Simulation summary

Hf(N(CH3)2)2 adsorbed on Hf/N-terminated HfN(100) by r²SCAN+rVV10//rev-vdW-DF2 (remark: the same calculation in rev-vdW-DF2 missed its lab check; the program warned about an electronic state) -> E<sub>form</sub> using solid Hf and CH<sub>4</sub>, NH<sub>3</sub> and H<sub>2</sub> gases as references 1.37 eV
interstitial O in amorphous InGaZnO4 of low density (5.53 g/cm³), at a site where it rests at charge 0 as a peroxide ion, with O bonded to Zn at 1.89 Å, In at 2.10 Å, and O bonded to Ga at 1.88 Å, Zn at 2.13 Å, Fermi level at the conduction band minimum, against ½O2 by HISS (remark: a learned potential made the glass; not checked against measurements, and a related check on crystals missed; one site in one model) -> formation energy at charge 0 0.89 eV
Al(CH3CH(CH2)CH3)Cl adsorbed on Al/Rh-terminated RhAl(110) by RPBE//rev-vdW-DF2 (remark: the same calculation in rev-vdW-DF2 missed its lab check) -> E<sub>form</sub> using solid Al and CH<sub>4</sub>, HCl and H<sub>2</sub> gases as references 1.13 eV
cyclo-CCH(O)CHCHCH_ads at the Rh(211) surface by r²SCAN+rVV10//rev-vdW-DF2 (remark: the same calculation in rev-vdW-DF2 missed its lab check; the slab's lower magnetic state isn't used) -> formation energy taking H<sub>2</sub>O(g), CH<sub>4</sub>(g) and H<sub>2</sub>(g) as reference states 5.49 eV
AlClI<sub>3</sub> adsorbed on the Al/Sc termination of Al<sub>3</sub>Sc(111) by optB88-vdW//rev-vdW-DF2 (remark: the same calculation in rev-vdW-DF2 missed its lab check; some starts fell apart, so it may be short-lived) -> E<sub>form</sub> using solid Al and HCl, HI and H<sub>2</sub> gases as references -6.62 eV
CH<sub>2</sub>C(CH<sub>2</sub>)C(CH)CH on the Ru/Si-terminated CsCl-type RuSi(110) surface by RPBE//rev-vdW-DF2 (remark: the same calculation in rev-vdW-DF2 missed its lab check; the surface itself rearranges) -> formation energy relative to CH<sub>4</sub>(g) and H<sub>2</sub>(g) 9.11 eV
CH<sub>3</sub>CH<sub>2</sub>CH<sub>2</sub>* on Cu(111) by RPBE//rev-vdW-DF2 (remark: the same calculation in rev-vdW-DF2 missed its lab check) -> formation energy relative to CH<sub>4</sub>(g) and H<sub>2</sub>(g) 3.14 eV
O interstitial in amorphous In-Zn-O (In:Zn = 5:1), at a site where it rests at charge 0 as a peroxide ion, with O bonded to In at 2.19 Å, In at 2.20 Å, In at 2.64 Å, and O bonded to In at 2.13 Å, In at 2.29 Å, Fermi level at the conduction band minimum, against ½O2 by HSE06 (relaxed in HSE06) (remark: a learned potential made the glass; not checked against measurements, and a related check on crystals missed; one site in one model) -> formation energy at charge -1 0.79 eV, formation energy at charge -2 0.19 eV
N(CH<sub>3</sub>)<sub>2</sub> adsorbed on the N/Ti termination of TiN(100) by r²SCAN+rVV10//rev-vdW-DF2 (remark: the same calculation in rev-vdW-DF2 missed its lab check) -> formation energy taking CH<sub>4</sub>(g), NH<sub>3</sub>(g) and H<sub>2</sub>(g) as reference states 1.32 eV
CH<sub>3</sub>C(O)NCH* on Ru(10-15) by rev-vdW-DF2 (remark: this method missed its lab check) -> ΔE<sub>f</sub> [CH<sub>4</sub>(g)/NH<sub>3</sub>(g)/H<sub>2</sub>O(g)/H<sub>2</sub>(g) reference] 2.35 eV
TaNI<sub>2</sub> adsorbate on an ε-TaN(10-11) slab with N termination by rev-vdW-DF2 (remark: this method missed its lab check; some starts fell apart, so it may be short-lived) -> E<sub>form</sub> using solid Ta and HI, NH<sub>3</sub> and H<sub>2</sub> gases as references -5.54 eV
MoO<sub>2</sub>(NH)/β-Mo<sub>2</sub>N(001) (mixed Mo/N termination) by optB88-vdW//rev-vdW-DF2 (remark: the same calculation in rev-vdW-DF2 missed its lab check) -> E<sub>form</sub> using solid Mo and NH<sub>3</sub>, H<sub>2</sub>O and H<sub>2</sub> gases as references -2.79 eV
cyclo-CH<sub>2</sub>CH<sub>2</sub>CH<sub>2</sub>CHCH<sub>2</sub>CH<sub>2</sub>CHCH_ads at the Ir(211) surface by RPBE//rev-vdW-DF2 (remark: the same calculation in rev-vdW-DF2 missed its lab check) -> formation energy relative to CH<sub>4</sub>(g) and H<sub>2</sub>(g) 7.85 eV
O_i defect in amorphous In-Ga-Zn oxide, cation ratio In:Ga:Zn = 1:3:2, at a site where it rests at charge 0 as a peroxide ion, with O bonded to Ga at 1.96 Å, Zn at 2.13 Å, and O bonded to Ga at 1.94 Å, Ga at 2.19 Å, Fermi level at the conduction band minimum, against ½O2 by HISS (remark: a learned potential made the glass; not checked against measurements, and a related check on crystals missed; a single hole may be bound too weakly; one site in one model) -> formation energy at charge -1 -0.23 eV
CHNH<sub>2</sub> on Si-terminated NbSi<sub>2</sub>(10-12) by r²SCAN+rVV10//rev-vdW-DF2 (remark: the same calculation in rev-vdW-DF2 missed its lab check; the surface itself rearranges) -> formation energy taking CH<sub>4</sub>(g), NH<sub>3</sub>(g) and H<sub>2</sub>(g) as reference states 0.92 eV
MoCl on the Si-precovered (7.3 atoms nm⁻²), Si-terminated tetragonal MoSi<sub>2</sub>(112) surface, 1.24 nm² cell by RPBE//rev-vdW-DF2 (remark: the same calculation in rev-vdW-DF2 missed its lab check on clean surfaces; the surface itself rearranges; the layer rearranges into a higher form than its reference, and a lower one may exist; the search may have missed a lower arrangement of the layer) -> E<sub>f</sub> [reference phases: Mo(s), HCl(g), H<sub>2</sub>(g)] -1.12 eV, change in adsorption energy relative to the clean surface (positive = weaker binding) 0.27 eV
H atom adsorbed on the Co(0001) surface by optB88-vdW//rev-vdW-DF2 (remark: the same calculation in rev-vdW-DF2 missed its lab check) -> ΔE<sub>form</sub>, H<sub>2</sub>(g) reference -0.50 eV
incoming H atom adsorbed on Mo(110) with 11.6 C per nm² already on the surface, 1.12 nm² cell by RPBE//rev-vdW-DF2 (remark: the same calculation in rev-vdW-DF2 missed its lab check on clean surfaces; the surface itself rearranges; the layer has a lower arrangement that the search missed; the search may have missed a lower arrangement of the layer; may include a further rebuilding of the surface) -> ΔE<sub>form</sub>, H<sub>2</sub>(g) reference -0.49 eV, change in adsorption energy relative to the clean surface (positive = weaker binding) 0.09 eV
O-site F in amorphous Ga-Zn mixed oxide ([Ga]:[Zn] = 1:5), mean over sites, Fermi level at the conduction band minimum, against ½F2 and ½O2 by HISS (remark: a learned potential made the glass; not checked against measurements) -> formation energy at charge +1 -0.18 eV
CH<sub>3</sub>N(CH)CH* on Ni(111) by optB88-vdW//rev-vdW-DF2 (remark: the same calculation in rev-vdW-DF2 missed its lab check) -> formation energy taking CH<sub>4</sub>(g), NH<sub>3</sub>(g) and H<sub>2</sub>(g) as reference states 3.42 eV
O_i defect in amorphous In-Ga-Zn oxide, cation ratio In:Ga:Zn = 2:3:1, at a site where it rests at charge 0 as a peroxide ion, with O bonded to Ga at 1.97 Å, In at 2.33 Å, In at 2.58 Å, and O bonded to In at 2.29 Å, In at 2.43 Å, Fermi level at the conduction band minimum, against ½O2 by HISS (remark: a learned potential made the glass; not checked against measurements, and a related check on crystals missed; one site in one model) -> formation energy at charge 0 1.17 eV, formation energy at charge -2 -2.27 eV
Ir(CH3C(O)CHC(CH2)O)(acac) adsorbed on Si-terminated IrSi(011) (axes b < a < c), acac: acetylacetonate by RPBE//rev-vdW-DF2 (remark: the same calculation in rev-vdW-DF2 missed its lab check) -> E<sub>form</sub> using solid Ir and CH<sub>4</sub>, H<sub>2</sub>O and H<sub>2</sub> gases as references 13.18 eV
O-site N in amorphous In-Zn mixed oxide ([In]:[Zn] = 1:2), at an O site originally bonded to Zn at 1.88 Å, Zn at 1.92 Å, Zn at 1.94 Å, Zn at 2.12 Å, Fermi level at the conduction band minimum, against ½N2 and ½O2 by DD-PBE0 (remark: a learned potential made the glass; not checked against measurements, and a related check on crystals missed; a single hole may be bound too weakly; one site in one model) -> formation energy at charge 0 4.63 eV
H interstitial near the amorphous SiO<sub>2</sub>/amorphous InGaZnO<sub>4</sub> interface, 4.1 Å into the amorphous SiO2 from interface 2, bonded to 1 O at charge +1, bonded to 1 Si at charge -1, Fermi level at the VBM of amorphous InGaZnO4, against H2 molecules by hybrid DFT (HSE06) (remark: one site in one model; not converged with the cell's size; not checked against measurements) -> formation energy of the defect with charge q = -1 4.72 eV